DFT results

| formula | symmetry | system | theory | remark | result |
|---|---|---|---|---|---|
| Cr$_{2}$In | I4/mmm, tetragonal | (110) slab, 8.5 Å film | DFT (r2SCAN) | - | density of states within about 0.2 eV of the Fermi energy 0.601 states/eV per atom |
| indium (In) | I4/mmm, tetragonal | (101) slab, 16.6 Å film | DFT (PBEsol) | - | density of states within about 0.2 eV of the Fermi energy 0.508 states/eV per atom |
| TiSi2-type titanium digermanide | - | (001) slab, 11.0 Å film | WC | - | density of states within about 0.2 eV of the Fermi energy 0.757 states/eV per atom |
| MoFe$_{3}$ | P6$_{3}$/mmc, hexagonal | (0001) slab, 8.1 Å film | DFT (PBEsol) | - | density of states within about 0.2 eV of the Fermi energy 1.105 states/eV per atom; spin polarization ratio near the Fermi energy -4.85 %; largest atomic spin magnetic moment 1.388 Bohr magnetons |
| Mn | P4132 | (001) surface, 7.4 Å film | revPBE | doubtful | density of states within about 0.2 eV of the Fermi energy 1.517 states/eV per atom |
| RhCuAl$_{4}$ | I422, tetragonal | (100) slab, 12.0 Å film | DFT-LDA | - | density of states within about 0.2 eV of the Fermi energy 0.447 states/eV per atom |
| RuRhO$_{4}$ | P2$_{1}$/c, monoclinic | (001) slab, 10.3 Å film | r²SCAN+rVV10 | - | density of states within about 0.2 eV of the Fermi energy 0.456 states/eV per atom |
| PdHg | - | film with its surfaces parallel to the (110) planes, about 11 Å thick, with In for the outermost Hg | DFT (PBEsol) | doubtful | density of states within about 0.2 eV of the Fermi energy 0.370 states/eV per atom |
| MnFePBr | Pmm2, orthorhombic | two-dimensional crystal, 2 layers | rVV10 | - | density of states within about 0.2 eV of the Fermi energy 0.676 states/eV per atom; spin polarization ratio near the Fermi energy 43.39 %; largest atomic spin magnetic moment 2.458 Bohr magnetons |
| AgIn | C2/m, monoclinic | (100) slab, 12.2 Å film | DFT (r2SCAN) | doubtful | density of states within about 0.2 eV of the Fermi energy 0.300 states/eV per atom |
| L12 Fe$_{3}$Ga | - | (111) slab, 4.2 Å film | DFT (PBE) | - | density of states within about 0.2 eV of the Fermi energy 1.114 states/eV per atom; spin polarization ratio near the Fermi energy -72.50 %; largest atomic spin magnetic moment 2.536 Bohr magnetons |
| Nb$_{2}$Mn | P$\bar{3}$m1, trigonal | (0001) slab, 14.2 Å film | DFT-LDA | doubtful | density of states within about 0.2 eV of the Fermi energy 0.942 states/eV per atom |
| monoclinic niobium ditelluride | - | - | DFT (PBEsol) | - | density of states within about 0.2 eV of the Fermi energy 0.402 states/eV per atom |
| delta-Al3Ni2 | P-3m1 | (0001) surface, 19.6 Å film | WC | - | density of states within about 0.2 eV of the Fermi energy 0.263 states/eV per atom |
| Au$_{3}$In | Pmmn, orthorhombic | - | DFT (PBE) | - | density of states within about 0.2 eV of the Fermi energy 0.305 states/eV per atom |
| CoPdGe$_{2}$ | Pmn2$_{1}$, orthorhombic | (100) slab, 5.1 Å film | DFT (PBE) | - | density of states within about 0.2 eV of the Fermi energy 0.706 states/eV per atom |